Computed values

1. HoRuB2 in Pnma: r2SCAN unscreened plasma frequency 2.20 eV, Fermi-surface rms average of vF 1.88 ×10⁵ m/s, resistivity–mean free path product (ρλ) 21.3 ×10⁻¹⁶ Ω m², minimum plasma frequency 2.13 eV, ωp,max 2.30 eV, ρλ along the most favorable axis 19.6 ×10⁻¹⁶ Ω m²
2. RuFeYSi2 in I-4m2, #119: r2SCAN unscreened plasma frequency 2.70 eV, Fermi-surface rms average of vF 2.98 ×10⁵ m/s, resistivity–mean free path product (ρλ) 22.5 ×10⁻¹⁶ Ω m², minimum plasma frequency 2.54 eV, ωp,max 2.99 eV, ρλ along the most favorable axis 18.7 ×10⁻¹⁶ Ω m²